Calculated properties

Crystal; Case; Method; Remark; Result
germanium-doped 3C-SiC (F-43m) with [Ge_Si] = 4.5×10²⁰ cm⁻³ (0.926% of that sublattice); periodic charge-neutral doping, pristine r2SCAN lattice constants, SOC not included; TASK on r2SCAN geometries; not checked against measurements; "shift of the valence band edge on doping (aligned at the host's cores) 0.004 eV; spectral weight kept by the valence band edge 100 %; share of the valence band edge on Ge 0.4 %; shift of the conduction band edge on doping (aligned at the host's cores) 0.007 eV; spectral weight kept by the conduction band edge 100 %; share of the conduction band edge on Ge 0.8 %"
tin-doped 3C-SiC (F-43m) with [Sn_Si] = 7.6×10²⁰ cm⁻³ (1.56% of that sublattice); periodic charge-neutral doping, pristine r2SCAN lattice constants, SOC not included; r²SCAN; not checked against measurements; "shift of the valence band edge on doping (aligned at the host's cores) 0.015 eV; spectral weight kept by the valence band edge 95 %; share of the valence band edge on Sn 1.9 %; shift of the conduction band edge on doping (aligned at the host's cores) 0.009 eV; spectral weight kept by the conduction band edge 99 %; share of the conduction band edge on Sn 2.0 %"
InAs (F-43m) with C on 6.25% of the As sites (1.1×10²¹ cm⁻³); periodic array of neutral dopants, at the undoped r2SCAN+rVV10 lattice, no spin-orbit coupling; HSE06 on r2SCAN geometries; not checked against measurements; "shift of the valence band edge on doping (aligned at the host's cores) 0.082 eV; spectral weight kept by the valence band edge 97 %; share of the valence band edge on C 4.0 %; shift of the conduction band edge on doping (aligned at the host's cores) -0.100 eV; spectral weight kept by the conduction band edge 97 %; share of the conduction band edge on C 3.9 %"
InGaZnO4 (R3m) containing 3.1×10²¹ cm⁻³ of W_Ga defects (25% of Ga sites); gallium and zinc occupying different crystal layers, neutral dopant superlattice, r2SCAN cell parameters of the undoped host, site symmetry m (C_s), SOC excluded; TASK on r2SCAN geometries; "not checked against measurements; another form is close in energy, and other methods may prefer it; dopant states pin the Fermi level, so the carrier count is an estimate"; "shift of the valence band edge on doping (aligned at the host's cores) -0.075 eV; spectral weight kept by the valence band edge 93 %; share of the valence band edge on W 1.1 %; spin splitting of the valence band edge (minority minus majority) 0.061 eV; shift of the conduction band edge on doping (aligned at the host's cores) -0.229 eV; spectral weight kept by the conduction band edge 56 %"
V-doped 2H-WSe2 (P63/mmc) with 3.12% of W sites substituted (5.0×10²⁰ cm⁻³); neutral dopants periodically arranged in the layered bulk, cell fixed to the undoped r2SCAN+rVV10 one, spin-orbit interaction omitted; r2SCAN on r2SCAN+rVV10 geometries; not checked against measurements; "shift of the valence band edge on doping (aligned at the host's cores) 0.066 eV; spectral weight kept by the valence band edge 96 %; share of the valence band edge on V 7.2 %; shift of the conduction band edge on doping (aligned at the host's cores) 0.026 eV; spectral weight kept by the conduction band edge 99 %; share of the conduction band edge on V 3.4 %"
InAs:Y (F-43m, [Y] = 1.1×10²¹ cm⁻³, 6.25% of the In sublattice); periodically arranged neutral impurities, cell dimensions from r2SCAN+rVV10 for the undoped crystal, no spin-orbit interaction; TASK on r2SCAN geometries; not checked against measurements; "shift of the valence band edge on doping (aligned at the host's cores) -0.130 eV; spectral weight kept by the valence band edge 94 %; share of the valence band edge on Y 3.9 %; shift of the conduction band edge on doping (aligned at the host's cores) 0.224 eV; spectral weight kept by the conduction band edge 88 %; share of the conduction band edge on Y 1.1 %"
InGaZnO4 (R3m) containing 3.1×10²¹ cm⁻³ of Sn_Ga defects (25% of Ga sites); crystal with separate Ga and Zn layers, neutral dopants in a periodic supercell, undoped r2SCAN lattice parameters, without SOC; HSE06 on r2SCAN geometries; not checked against measurements; "shift of the valence band edge on doping (aligned at the host's cores) -0.096 eV; spectral weight kept by the valence band edge 95 %; share of the valence band edge on Sn 0.2 %; shift of the conduction band edge on doping (aligned at the host's cores) -0.656 eV; spectral weight kept by the conduction band edge 96 %; share of the conduction band edge on Sn 11 %"
SiGe (F-43m) with Sb on 0.926% of the Si sites (2.2×10²⁰ cm⁻³); ordered alloy, periodic array of neutral dopants, at the undoped r2SCAN lattice, no spin-orbit coupling; r²SCAN; not checked against measurements; "shift of the valence band edge on doping (aligned at the host's cores) -0.013 eV; spectral weight kept by the valence band edge 100 %; share of the valence band edge on Sb 0.7 %; shift of the conduction band edge on doping (aligned at the host's cores) -0.021 eV; spectral weight kept by the conduction band edge 99 %; share of the conduction band edge on Sb 1.7 %"
Si (Fd-3m) with Sb on 1.56% of the Si sites (7.7×10²⁰ cm⁻³); periodic array of neutral dopants, at the undoped r2SCAN lattice, no spin-orbit coupling; LAK on r2SCAN geometries; not checked against measurements; "shift of the valence band edge on doping (aligned at the host's cores) -0.041 eV; spectral weight kept by the valence band edge 99 %; share of the valence band edge on Sb 3.1 %; shift of the conduction band edge on doping (aligned at the host's cores) -0.063 eV; spectral weight kept by the conduction band edge 98 %; share of the conduction band edge on Sb 5.1 %"
InGaZnO4 (R3m) containing 3.1×10²¹ cm⁻³ of Nb_Ga defects (25% of Ga sites); gallium and zinc occupying different crystal layers, neutral dopant superlattice, r2SCAN cell parameters of the undoped host, site symmetry m (C_s), SOC excluded; LAK on r2SCAN geometries; "not checked against measurements; another form is close in energy, and other methods may prefer it; dopant states pin the Fermi level, so the carrier count is an estimate"; "shift of the valence band edge on doping (aligned at the host's cores) -0.120 eV; spectral weight kept by the valence band edge 95 %; share of the valence band edge on Nb 0.9 %; spin splitting of the valence band edge (minority minus majority) 0.026 eV; shift of the conduction band edge on doping (aligned at the host's cores) 0.107 eV; spectral weight kept by the conduction band edge 90 %"
Nb-doped 2H-WS2 (P63/mmc) with 3.12% of W sites substituted (5.7×10²⁰ cm⁻³); neutral dopants periodically arranged in the layered bulk, cell fixed to the undoped r2SCAN+rVV10 one, spin-orbit interaction omitted; TASK on r2SCAN+rVV10 geometries; not checked against measurements; "shift of the valence band edge on doping (aligned at the host's cores) 0.070 eV; spectral weight kept by the valence band edge 97 %; share of the valence band edge on Nb 3.1 %; shift of the conduction band edge on doping (aligned at the host's cores) 0.025 eV; spectral weight kept by the conduction band edge 97 %; share of the conduction band edge on Nb 0.6 %"
SiGe:Al (F-43m, [Al] = 1.5×10²¹ cm⁻³, 6.25% of the Si sublattice); ordered alloy, periodically repeated neutral dopants, lattice constants fixed at the undoped r2SCAN values, no SOC; LAK on r2SCAN geometries; not checked against measurements; "shift of the valence band edge on doping (aligned at the host's cores) 0.182 eV; spectral weight kept by the valence band edge 95 %; share of the valence band edge on Al 3.6 %; shift of the conduction band edge on doping (aligned at the host's cores) 0.103 eV; spectral weight kept by the conduction band edge 98 %; share of the conduction band edge on Al 1.7 %"
InP (F-43m) at a substitutional Mg doping level of 7.3×10²⁰ cm⁻³ (In-site dopant fraction x = 3.7%); periodically arranged neutral impurities, cell dimensions from r2SCAN+rVV10 for the undoped crystal, no spin-orbit interaction; TASK on r2SCAN geometries; not checked against measurements; "shift of the valence band edge on doping (aligned at the host's cores) 0.039 eV; spectral weight kept by the valence band edge 99 %; share of the valence band edge on Mg 0.3 %; shift of the conduction band edge on doping (aligned at the host's cores) 0.082 eV; spectral weight kept by the conduction band edge 95 %; share of the conduction band edge on Mg 0.1 %"
InP (F-43m) at a substitutional Se doping level of 6.1×10²⁰ cm⁻³ (P-site dopant fraction x = 3.12%); periodically arranged neutral impurities, cell dimensions from r2SCAN+rVV10 for the undoped crystal, no spin-orbit interaction; LAK on r2SCAN geometries; not checked against measurements; "shift of the valence band edge on doping (aligned at the host's cores) -0.058 eV; spectral weight kept by the valence band edge 99 %; share of the valence band edge on Se 1.4 %; shift of the conduction band edge on doping (aligned at the host's cores) -0.087 eV; spectral weight kept by the conduction band edge 98 %; share of the conduction band edge on Se 1.8 %"
InAs (F-43m) at a substitutional Ge doping level of 5.6×10²⁰ cm⁻³ (In-site dopant fraction x = 3.12%); periodically arranged neutral impurities, cell dimensions from r2SCAN+rVV10 for the undoped crystal, no spin-orbit interaction; TASK on r2SCAN geometries; not checked against measurements; "shift of the valence band edge on doping (aligned at the host's cores) -0.036 eV; spectral weight kept by the valence band edge 99 %; share of the valence band edge on Ge 0.3 %; shift of the conduction band edge on doping (aligned at the host's cores) -0.217 eV; spectral weight kept by the conduction band edge 86 %; share of the conduction band edge on Ge 6.0 %"
ZnO (P63mc) with F on 6.25% of the O sites (2.6×10²¹ cm⁻³); periodic array of neutral dopants, at the undoped r2SCAN lattice, no spin-orbit coupling; LAK on r2SCAN geometries; not checked against measurements; "shift of the valence band edge on doping (aligned at the host's cores) -0.023 eV; spectral weight kept by the valence band edge 83 %; share of the valence band edge on F 0.1 %; shift of the conduction band edge on doping (aligned at the host's cores) -0.201 eV; spectral weight kept by the conduction band edge 97 %; share of the conduction band edge on F 1.6 %"
InP:Sn (F-43m, [Sn] = 1.2×10²¹ cm⁻³, 6.25% of the In sublattice); periodically arranged neutral impurities, cell dimensions from r2SCAN+rVV10 for the undoped crystal, no spin-orbit interaction; HSE06 on r2SCAN geometries; not checked against measurements; "shift of the valence band edge on doping (aligned at the host's cores) -0.049 eV; spectral weight kept by the valence band edge 99 %; share of the valence band edge on Sn 1.1 %; spin splitting of the valence band edge (minority minus majority) 0.021 eV; shift of the conduction band edge on doping (aligned at the host's cores) -0.208 eV; spectral weight kept by the conduction band edge 90 %"
Hf-substituted ZnO (P63mc, Zn-site dopant fraction 2.08%, dopant density 8.8×10²⁰ cm⁻³); periodic charge-neutral doping, pristine r2SCAN lattice constants, SOC not included; HSE06 on r2SCAN geometries; not checked against measurements; "shift of the valence band edge on doping (aligned at the host's cores) -0.024 eV; spectral weight kept by the valence band edge 87 %; share of the valence band edge on Hf 0.1 %; shift of the conduction band edge on doping (aligned at the host's cores) -0.213 eV; spectral weight kept by the conduction band edge 99 %; share of the conduction band edge on Hf 1.2 %"
4H-SiC (P63mc) with a substitutional Sn concentration of 1.3×10²¹/cm³ (2.78% of Si lattice sites); ordered neutral h-site dopants, 4 C neighbors, undoped-host lattice (r2SCAN), site sym. 3m, w/o SOC; HSE06 on r2SCAN geometries; "not checked against measurements; another form is close in energy, and other methods may prefer it"; "shift of the valence band edge on doping (aligned at the host's cores) 0.029 eV; spectral weight kept by the valence band edge 92 %; share of the valence band edge on Sn 3.5 %; shift of the conduction band edge on doping (aligned at the host's cores) 0.015 eV; spectral weight kept by the conduction band edge 98 %; share of the conduction band edge on Sn 2.1 %"
bulk Si (Fd-3m) containing As_Si defects at a site fraction of 1.85% (9.2×10²⁰ cm⁻³); periodic charge-neutral doping, pristine r2SCAN lattice constants, SOC not included; r²SCAN; not checked against measurements; "shift of the valence band edge on doping (aligned at the host's cores) -0.059 eV; spectral weight kept by the valence band edge 99 %; share of the valence band edge on As 1.7 %; shift of the conduction band edge on doping (aligned at the host's cores) -0.067 eV; spectral weight kept by the conduction band edge 95 %; share of the conduction band edge on As 4.0 %"
InP (F-43m) at a substitutional C doping level of 6.1×10²⁰ cm⁻³ (In-site dopant fraction x = 3.12%); periodic array of neutral dopants, at the undoped r2SCAN+rVV10 lattice, site symmetry 3m, no spin-orbit coupling; r²SCAN; "not checked against measurements; another form is close in energy, and other methods may prefer it"; "shift of the valence band edge on doping (aligned at the host's cores) 0.029 eV; spectral weight kept by the valence band edge 81 %; share of the valence band edge on C 2.4 %; spin splitting of the valence band edge (minority minus majority) -0.082 eV; shift of the conduction band edge on doping (aligned at the host's cores) -0.279 eV; spectral weight kept by the conduction band edge 61 %"
GaAs (F-43m) at a substitutional C doping level of 3.4×10²⁰ cm⁻³ (As-site dopant fraction x = 1.56%); periodic charge-neutral doping, pristine r2SCAN lattice constants, SOC not included; LAK on r2SCAN geometries; not checked against measurements; "shift of the valence band edge on doping (aligned at the host's cores) 0.019 eV; spectral weight kept by the valence band edge 99 %; share of the valence band edge on C 1.0 %; shift of the conduction band edge on doping (aligned at the host's cores) -0.088 eV; spectral weight kept by the conduction band edge 85 %; share of the conduction band edge on C 2.4 %"
4H-SiC (P63mc) with a substitutional N concentration of 1.0×10²¹/cm³ (2.08% of Si lattice sites); ordered neutral h-site dopants, 4 C neighbors, undoped-host lattice (r2SCAN), site sym. 3m, w/o SOC; r²SCAN; "not checked against measurements; another form is close in energy, and other methods may prefer it"; "shift of the valence band edge on doping (aligned at the host's cores) -0.013 eV; spectral weight kept by the valence band edge 97 %; share of the valence band edge on N 0.3 %; spin splitting of the valence band edge (minority minus majority) 0.012 eV; shift of the conduction band edge on doping (aligned at the host's cores) 0.051 eV; spectral weight kept by the conduction band edge 95 %"
SnO2 (P42/mnm) with Hf on 3.12% of the Sn sites (8.6×10²⁰ cm⁻³); periodic array of neutral dopants, at the undoped r2SCAN lattice, no spin-orbit coupling; TASK on r2SCAN geometries; not checked against measurements; "shift of the valence band edge on doping (aligned at the host's cores) -0.001 eV; spectral weight kept by the valence band edge 100 %; share of the valence band edge on Hf 0.0 %; shift of the conduction band edge on doping (aligned at the host's cores) 0.118 eV; spectral weight kept by the conduction band edge 97 %; share of the conduction band edge on Hf 0.6 %"